orthorhombic ordered Si0.5Sn0.125Ge0.375 (space group #42)
functional: PET-OMat-S (machine-learned potential)
E_f: 0.06 eV/atom

Janus SnSSe (space group #156), sheet, layer count 1
functional: PBE+D3
remark: doubtful: it includes the strain energy of another functional's geometry
E_f: -0.33 eV/atom

InGaSe2 (space group R3m), sheet, 1 layer
functional: PBE+D3(BJ)
E_f: -0.42 eV/atom

trigonal ordered HgSe0.5Te0.5 (space group #156)
functional: PBEsol
E_f: -0.16 eV/atom

orthorhombic PbTlI3 (space group #63)
functional: PBEsol
E_f: -0.79 eV/atom

rhombohedral NbLiS3 (space group #161)
functional: LDA
remark: doubtful: it includes the strain energy of another functional's geometry
E_f: -1.11 eV/atom

monoclinic MoWSTe3 (space group #12)
functional: LDA
E_f: -0.39 eV/atom

orthorhombic NiPtSi2 (space group #31)
functional: PET-OMat-S (machine-learned potential)
E_f: -0.55 eV/atom

Ti2CTe2 (space group I4/mmm)
functional: r2SCAN+rVV10
E_f: -0.59 eV/atom

hexagonal Al6ThLu (space group #187)
functional: MACE-MPA-0 (machine-learned potential)
E_f: -0.38 eV/atom

La2LuScO6 (space group Pm)
functional: r2SCAN
remark: doubtful: it includes the strain energy of another functional's geometry
E_f: -3.75 eV/atom

cubic TaAlPbBaO6 (space group #216)
functional: PBEsol
E_f: -2.72 eV/atom

monoclinic NbTa2C3 (space group #12)
functional: r2SCAN+rVV10
remark: doubtful: it includes the strain energy of another functional's geometry
E_f: -0.73 eV/atom

orthorhombic HgCdMgTe3 (space group #44)
functional: r2SCAN
E_f: -0.60 eV/atom

monoclinic AlGa3In2Sb5As (space group #8)
functional: MACE-MPA-0+D3(BJ) (machine-learned potential)
E_f: -0.10 eV/atom

B3 AlSb
functional: LDA
E_f: -0.20 eV/atom
observed: formation enthalpy = -50.2 kJ/mol (cubic, 298 K)